Simulation summary

TmFe6Sn6 [P6/mmm], (10-11) surface by DFT-r2SCAN → work function 4.42 eV
Mg2Pt5Ge [Cmmm] by DFT-r2SCAN → volume per atom 15.1 Å^3/atom